Calculated properties

Q: What does revTPSS give for iron monoaluminide (FeAl) [P4/mmm]?
A: The density is 5.90 g/cm³ and the states at Fermi level is 0.74 per eV per atom.
Measurements on FeAl (Pm-3m) find a density of 5.56 g/cm³.